Within r2SCAN+rVV10, charge-compensated Ba-doped tetragonal Hf0.5Zr0.5O2 (P42/nmc) with Ba on 3.12% of cation sites and vacancies on 1.56% of O sites (in-plane cell vectors of the polar phase's (001) plane scaled by 0% biaxial strain, own orientation of lowest energy, one special quasi-random Zr16Hf15BaO63 cell) (remark: the tetragonal cell is distorted, and is tetragonal only on average) is found to have a CN_eff(Ba) of 8.4, a mean bond distance of Ba to its bonded neighbours of 2.633 angstrom, a CN_eff(Hf) of 6.4, a mean bond distance of Hf to its bonded neighbours of 2.122 angstrom, a CN_eff(Zr) of 6.7 and a mean bond distance of Zr to its bonded neighbours of 2.156 angstrom.
Within r2SCAN+rVV10, a superlattice of alternating (110) layers of perovskite SrTiO3 and BaZrO3 (space group P2, fully relaxed cell, 2/2 cation-plane repeat) (remark: not checked against measurements; its symmetry isn't settled) is found to have a CN_eff(Ba) of 11.6, a largest Ba displacement magnitude u_max from ideal positions of 0.14 angstrom, an average Ti–ligand bond length of 1.934 angstrom, a minimum bond length around Ti of 1.815 angstrom, a CN_eff(Ti) of 5.2 and a largest Ti displacement magnitude u_max from ideal positions of 0.23 angstrom.